First-principles data

Nb<sub>3</sub>Os<sub>2</sub>CuSn<sub>3</sub> [Cc, No. 9], (1 3 0) surface; r2SCAN (remark: may be polar); surface energy σ 2.05 J/m²
BiSCl [R-3m, No. 166], (0001) surface; r²SCAN+rVV10; surface energy σ 0.18 J/m²
half-Heusler FeTiTe, (3 3 1) surface, non-spin-polarized; r²SCAN+rVV10 (remark: may be polar); surface energy σ 2.03 J/m²
γ-In<sub>2</sub>S<sub>3</sub>, (0001) surface; r²SCAN+rVV10; surface energy σ 0.13 J/m²
PrZrGe [I4/mmm, No. 139], (0 0 1) surface; r2SCAN; surface energy σ 0.68 J/m²
ZrRh<sub>3</sub>B [Pm-3m, No. 221], (2 1 0) surface; r²SCAN+rVV10; surface energy σ 2.63 J/m²
CaLuAg2 [Fm-3m], (110) surface; r2SCAN; surface energy σ 0.86 J/m²
W2CO2 [P-6m2], (0001) surface; r2SCAN; surface energy σ 10.27 J/m²